rSCAN run on In4Se3 (R-3m), at the lattice parameters of Bi4Se3 finished: density of states within about 0.2 eV of the Fermi level = 0.324 states/eV per atom
PET-OMat-S (machine-learned potential) run on KPH (P1) finished: volume = 26 Å³/atom